Computed values

* aluminum arsenide AlAs, As vacancy neighboring a H interstitial defect, charge-state-specific ground-state geometry: DFT-HSE06 (remark: not checked against measurements) shift of the defect formation energy on -1.5% hydrostatic volume change, q = -1, Fermi level pinned at the valence band maximum -136 meV, shift of the defect formation energy on +1.5% hydrostatic volume change, q = -1, Fermi level pinned at the valence band maximum 122 meV, formation enthalpy change of the defect in charge state -1 with uniaxial loading along [110] to -1% strain, preferred orientation, Fermi energy at the valence-band edge -186 meV, formation enthalpy change of the defect in charge state -1 with uniaxial loading along [110] to +1% strain, preferred orientation, Fermi energy at the valence-band edge -63 meV
* amorphous Al2O3 with 7.2 OH per nm², reaction O-H* + WCl5 → O-WCl4* + HCl at a full inhibitor layer of aniline (bound by aniline + OH* → C6H6N* + H2O; 4.5 per nm²), 1.11 nm² cell: HSE06-D3(BJ)//r2SCAN+rVV10 (remark: not checked against measurements; from a constrained structure, not a true saddle; one patch of a glass that a learned potential made; the slab has a lower form) E$_{TS}$ − E(separated reactants) 2.56 eV, E$_{TS}$(inhibited) − E$_{TS}$(uninhibited), each at its best site 4.10 eV
* wurtzite AlN alloyed with Mg and Hf at 16.7% and 16.7% of the cation sites, respectively, (0001) film, +3% biaxial strain, one Al$_{32}$Mg$_{8}$Hf$_{8}$N$_{48}$ SQS, single-domain: r2SCAN+rVV10 (remark: not checked against measurements) elastic stiffness C$_{11}$ 283 GPa, elastic stiffness C$_{12}$ 119 GPa, elastic stiffness C$_{13}$ 122 GPa, elastic stiffness C$_{33}$ 152 GPa, elastic stiffness C$_{44}$ 120 GPa
* Si-doped polar orthorhombic Hf$_{0.5}$Zr$_{0.5}$O$_{2}$ (Pca2₁) with Si on 6.25% of cation sites, film constrained in plane to the (001) net of the polar phase, biaxially strained by -2%, own lowest-energy orientation, alloy modeled by one Hf$_{15}$Zr$_{15}$Si$_{2}$O$_{64}$ SQS: HSE06 on r2SCAN+rVV10 geometries (remark: not checked against measurements) computed E$_{g}$ (counting any defect levels) 5.7 eV
* bare bixbyite In2O3(111), etch step CF4(g) → CF3 (on 1 O) + F (on 2 In) (CF4 breaking its C-F bond), 1.78 nm² cell: rev-vdW-DF2//r2SCAN+rVV10 (remark: not checked against measurements) activation energy from the adsorbed state 1.90 eV, relative TS energy (separated reactants = 0) 1.67 eV, back-reaction barrier 3.66 eV, effective activation energy E$_{a}$,eff (greatest rise from any state to any later state) 1.90 eV
* bare molybdenum(110), reaction MoO2Cl2 → MoO2Cl* + Cl* at a full inhibitor layer of aniline (bound by aniline → C6H6N* + ½ H2; 2.6 per nm²), less one molecule per cell,, 1.54 nm² surface unit cell, gas-phase pressure of 10 Pa: transition-state theory on optB88-vdW//r2SCAN+rVV10 (remark: not checked against measurements; with estimated vibrations) Arrhenius activation energy of the reaction from the adsorbed state at 400 °C 0.20 eV, decadic logarithm of the rate coefficient in s⁻¹ for reaction out of the adsorbed state at 400 °C 11.7, log10(k$_{rev}$/s⁻¹) at 400 °C 12.7, log10(forward TOF / s⁻¹) at 400 °C, without the back reaction 4.2
* gas-phase dissociative ionization e⁻ + SnH2Et2 → SnH2Et + C2H5⁺ + 2 e⁻: B2GP-PLYP-D3(BJ)//ωB97X-D3(BJ) (remark: not checked against measurements) thermochemical threshold at 0 K 10.79 eV
* aqueous conversion of [Zr(H2PO2)(OH)3(H2O)2] (distorted octahedral, singlet, ligand bound by 1 O) to [Zr(H2PO2)(OH)3(H2O)] (trigonal bipyramidal, singlet, ligand bound by 1 O), balanced by liquid water; ligand, in any protonation state: hypophosphite: LC-ωPBE-D3(BJ)/SMD//B3LYP-D4 with no outer waters (remark: not checked against measurements) standard Gibbs energy change at 25 °C 21.9 kJ mol⁻¹
* clean Al(111) surface after uptake of 7.3 Cl atoms/nm², 0.83 nm² surface cell: r2SCAN+rVV10 (remark: a rebuilt layer, which a real surface needn't reach; from a provisional projection) arithmetic mean of the Cl-Al ICOHP over added Cl atoms bonded to 2 Al -3.93 eV, avg. Cl-Al bond order from ICOBI, added Cl on 2 Al 0.49
* an interstitial N2 molecule in amorphous Ga-Zn oxide (Ga:Zn = 5:1), at a site beside a void where it rests at charge 0 as an N2 molecule, with N bonded to no metal, and N bonded to no metal, Fermi level at the conduction band minimum, against N2 gas: HSE06 (relaxed in HSE06) (remark: a learned potential made the glass; not checked against measurements; without dispersion; one site in one model) formation energy in charge state 0 0.88 eV
* the gas-phase dissociative ionization e⁻ + CH2=C=O → CHCO + H⁺ + 2 e⁻, parent molecule: ketene: ωB97M-V//ωB97X-D3(BJ) thermochemical threshold at 0 K 17.96 eV
* TaC (space group Fm-3m), randomly placed Mo atoms on Ta sites, 2.9 per 100 lattice sites, or 6% of the Ta sites: r2SCAN on PBEsol geometries approximate Ta share of the projected DOS at the Fermi level 75 %, approximate C share of the projected DOS at the Fermi level 15 %, approximate Mo share of the projected DOS at the Fermi level 10 %
* amorphous Ta2O5 with 4.7 OH per nm², reaction O-H* + MoCl5 → O-MoCl4* + HCl at a full inhibitor layer of butanethiol (bound by BuSH + OH* → C4H9S* + H2O; 3.1 per nm²), 1.27 nm² cell: rev-vdW-DF2//r2SCAN+rVV10 (remark: not checked against measurements; from a constrained structure, not a true saddle; one patch of a glass that a learned potential made; the reference layer relaxed to a lower form; the slab has a lower form) activation barrier from the adsorbed state 1.32 eV
* H interstitial in amorphous InGaZnO$_{4}$, Fermi energy at E$_{C}$, chemical potential set by ½H$_{2}$: DFT-HSE06 (remark: a learned potential made the glass; the activation energy is too high, to judge by measurements) sample-to-sample standard deviation of the sum of the lowest formation energy and the long-range migration barrier, charge state +1 0.07 eV
* Si(100)-(2×1), with one H on each dimer atom, etch step H2O2(g) → H2O (near the surface, with no covalent bond to it) + O (on the site's own Si and its neighbour Si), with the surface's Si-Si parted (the first reaction of H2O2 near the Si-H end group's bond of (*Si)2(*SiH)SiH), 1.18 nm² cell: r2SCAN+rVV10 ZPE correction to the activation energy from the adsorbed state -0.05 eV, zero-point correction to the apparent activation barrier, measured from the separated reactants -0.02 eV, zero-point energy correction to the pre-reaction adsorption energy 0.04 eV, ZPE correction to the reaction energy (separated reactants → product) 0.05 eV
* gaseous RuOI2⁺, cation of: diiodooxoruthenium: ωB97M-V//ωB97X-D3(BJ) ground-state spin multiplicity (2S + 1) 2
* aluminum adatom on the aluminum-terminated (11-1) face of CuAl (C2/m), outermost atoms shifted to the lowest minimum found at (1×1) periodicity, cell choice β = 125°: DFT-PBEsol (remark: the same calculation in r2SCAN missed its lab check on pure metals' adatoms; a lower path may exist; another, rearranged cut of this plane is lower; this form of the face wouldn't be stable in equilibrium) hopping barrier across [1-10] 0.91 eV
* orthorhombic lead zirconium oxide PbZrO$_{3}$ (space group Pbam, orthorhombic), Ag replacing Pb, at the 4h position with 8 O nearest neighbours, average bond length 2.73 Å: r2SCAN with HSE06 band edges (remark: this method missed its lab check on levels) ZPL (e⁻ capture at q = +1) 3.08 eV, lattice reorganization energy λ (e⁻ capture, initial q = +1) 1.30 eV, average phonon energy for electron capture in charge state +1 58 meV, classical NMP barrier (e⁻ capture, initial charge state +1) 0.61 eV, PL FWHM (300 K, electron capture, initial charge +1) 0.72 eV
* cubic titanium nitride TiN (space group Fm-3m, cubic), vacancy-mediated migration of Fe, on the N sublattice, in a pair with one N vacancy: optB86b-vdW on r2SCAN geometries (remark: the same calculation in r2SCAN missed its lab check) E$_{a}$ for diffusion at constant c$_{v}$ 2.40 eV
* gaseous NiCl2(NMe3), name: dichloro(trimethylamine)nickel: B2GP-PLYP-D3(BJ)//ωB97X-D3(BJ) (remark: the singlet is spin-contaminated, so the true gap is probably about twice this) E$_{el}$(S = 0) − E$_{el}$(S = 1) 0.61 eV
* process WO$_{3}$(g) + e⁻ → WO$_{2}$(g) + O⁺(g) + 2e⁻: ωB97M-V//ωB97X-D3(BJ) (remark: not checked against measurements; spin-contaminated) thermochemical threshold at 0 K 19.79 eV
* sinoite (Si$_{2}$ON$_{2}$), Cl replacing O: G0W0@r2SCAN + r2SCAN relaxation energies (remark: the carriers may be the host's own; the host's gap may be too narrow; the carriers probably lie mostly on the host's atoms; not converged with the cell's size; not checked against measurements) E(1+/1−) - E$_{VBM}$ 4.67 eV
* zinc blende Ge$_{0.5}$Si$_{0.5}$, vanadium replacing Si, ordered model, q = -1, spin moment 2 μ$_{B}$, without phonon-carrier scattering, n$_{def}$ = 1×10²⁰ cm⁻³: PBEsol (partly with r2SCAN force constants) + T-matrix and Boltzmann transport (remark: the same calculation in r2SCAN missed its lab check on dopants that give free carriers; leaves out scattering by the defect's spin or reorientation; from a small supercell, whose images affect the defect strongly; the real, disordered material conducts heat much less well) κ$_{L}$ at 200 K 61.2 W/(m·K), κ$_{L}$ at 400 K 34.8 W/(m·K), κ$_{L}$ at 600 K 25.4 W/(m·K)
* hexagonal zirconium nickel arsenide Zr$_{2}$NiAs$_{2}$ (space group P6$_{3}$/mmc, hexagonal), DFT-r2SCAN optimised crystal structure: DFT-PBEsol ⟨v$_{F}$⟩ 4.84 ×10⁵ m/s
* amorphous SiO$_{2}$ surface with 4.1 OH nm⁻², etch step (*O)3Si(OH) + HF(g) + H2O(g) → (*O)3SiF + H2O(g) + H2O(g) (HF replacing OH, with H2O as the proton's relay), site with one Si atom initially bonded to four O atoms (1.60, 1.63, 1.64, 1.64 Å), 1.45 nm² surface cell: ωB97M-V//r2SCAN+rVV10 with a CCSD(T) cluster correction (remark: not checked against measurements; one patch of a glass that a learned potential made; one site of one small amorphous model; the surface is metastable, as it has a lower form) co-adsorption energy of both molecules before reaction (negative if bound) -1.17 eV, E$_{rxn}$, isolated reactants to isolated products -0.33 eV, ΔE$_{rxn}$ (separated reactants → adsorbed products, before desorption) -1.21 eV, E$_{des}$ of both gaseous products 0.89 eV
* O-site N dopant in amorphous InGaZnO (In/Ga/Zn = 5/1/6), charge -1, as a nitride ion, with N bonded to Zn at 1.90 Å, Ga at 1.90 Å, Zn at 2.13 Å, In at 2.25 Å: DFT-r2SCAN (remark: a learned potential made the glass) highest defect-mode frequency in the harmonic, fixed-host approximation 647 cm⁻¹, Bader charge on that N atom -1.52 e
* free-standing (010) slab of antipolar orthorhombic (Pbca) Hf$_{0.5}$Zr$_{0.5}$O$_{2}$ with 6 cation layers, (hkl) in the 10.0 × 5.2 × 5.1 Å cell setting, Hf/Zr ordered in alternate planes, in-plane ε$_{xx}$ = ε$_{yy}$ = +3%, no adsorbates: one-shot HSE06 on r2SCAN+rVV10 orbitals and geometries (remark: not checked against measurements; it may have no barrier to the lower form; only metastable; the k-mesh can miss a band edge) E$_{EA}$ from the bulk CB edge on the high-vacuum-level side of the film 4.05 eV, electron affinity χ of the lower-E$_{vac}$ face, referenced to the bulk conduction band minimum 3.64 eV
* the gas-phase oxidative addition IrCl(CO)3 + NH3 → IrH(NH2)Cl(CO)3: transition-state theory with Eckart tunneling on ωB97M-V//ωB97X-D3(BJ) (remark: this method missed its lab check on rates; may be far slower at low pressure) log10 of the per-collision reaction probability at 100 °C in the high-pressure limit -27.3, log10 of the per-collision reaction probability at 200 °C in the high-pressure limit -22.6, log10 of the per-collision reaction probability at 300 °C in the high-pressure limit -19.4, log10 of the per-collision reaction probability at 400 °C in the high-pressure limit -17.1
* baddeleyite (ZrO$_{2}$), Ni interstitial defect: DFT-HSE06 (remark: a lower state may be missing; a further charge may be stable; this method missed its lab check) highest stable charge q 3 e, minimum stable charge q$_{min}$ 0.00 e
* clean (0001) surface of cobalt, surface Co atom (bonded to 9 Co, and to C and N of the adsorbate; level with the adsorbate-free surface's top heavy atom) beside the adsorbed product of the step aniline → NHPh* + H* (aniline dissociates at a bond to H), adsorbed at a surface density of 1.19 × 10¹⁴ per cm²: PBEsol ΔSCF on r2SCAN+rVV10 geometries (remark: its lab check passed, but had no case like this; its calibration, in a metal, may not carry over; the product may have lower forms; about the mean of a spin-split line) Co 2p3/2 core-level binding energy (CLBE, Fermi-level reference, aligned to one measured peak) 778.17 eV
* free-standing HfO$_{2}$ slab (parent phase: polar orthorhombic Pca21, orientation: (101), cation layers: 8), bulk P along [001], 3 surface oxygen per face per 36 Å² cell replaced, each by 2 fluorine atoms: r2SCAN+rVV10 (remark: not checked against measurements) energy of the parent bulk crystal relative to the bulk monoclinic (P21/c) phase 44.8 meV per cation
* fully strained Al$_{0.25}$Ga$_{0.75}$As epilayer on GaAs(001), mean line of the regular Ga atoms inside the Al0.25Ga0.75As in a stack: HSE06 ΔSCF (remark: one small model of the interface; the alloy is an ordered stand-in; includes this model's interface dipole) E$_{B}$(Ga 2p, solid, from GaAs VBM) − E$_{B}$(Ga 2p, GaCl$_{3}$ gas, from E$_{vac}$) -9.64 eV